Calculated properties

| formula | space group | system | theory | remark | result |
|---|---|---|---|---|---|
| RuH(PF3)2(a) → Ru(PF3)2(a) + H(a) on the Al-terminated (100) face of RuAl | - | - | rev-vdW-DF2 | this method missed its lab check | forward barrier Ea,fwd, referenced to the adsorbed reactant 0.88 eV |
| 4H-silicon carbide | P6_3mc, No. 186 | substitutional fluorine on the carbon site neighboring a vacancy on the carbon sublattice, 4H polytype, charge +2, spin 1/2, on the quasi-cubic site of C and the quasi-cubic site of C, about C1 symmetry, nucleus: Si with 2 C at 2.01 to 2.04 Å and 3 Si at 2.35 to 2.65 Å, 2.65 Å from the atom with the most spin | PBEsol on HSE06 geometries | the isotropic part lacks core polarization | ²⁹Si a_iso 36.0 MHz; axial spin-dipolar term b of the ²⁹Si A-tensor (A∥ = a_iso + 2b) -7.95 MHz |